CdHgZn2Te4 (space group I-4) by PET-OMat-S (machine-learned potential) → mean atomic volume 32.9 Å³/atom
K2TiH6 (potassium titanium hydride) (space group P-62m) by HLE16 → directionally averaged hole effective mass (harmonic mean) 3.444 m0
Cs5H4F (space group R-3m) by LDA → calculated Eg 2.15 eV
Cd3Se2Te (space group P3m1) by r2SCAN0 → mean atomic volume 30.5 Å³/atom
GaSiIO6 (space group P312) by sX-LDA → calculated lowest direct bandgap 2.268 eV
MgGa2Zn2 intermetallic (space group I4/mmm) by r²SCAN → theoretical density 5.608 g/cm3, average nearest-neighbor distance 2.597 Å, a-axis lattice constant 3.918 Å, c 11.36 Å, average distance from the Zn site to its 8 nearest neighbors 2.657 Å
Ca2PdAl3 (space group R-3m) by PBEsol → formation energy -0.54 eV atom⁻¹
LiZn2GaCd intermetallic (space group I-4m2) by PET-MAD-S 1.6 (machine-learned potential) (remark: without LO-TO splitting) → highest optical phonon frequency at Γ 242 cm-1